First-principles data

* Sc2ReSi2 (P4/mbm): r2SCAN meta-GGA V/N 17 Å³ per atom
* KAg2SbSe4 (I-42m): r2SCAN+rVV10 V/N 28 Å³ per atom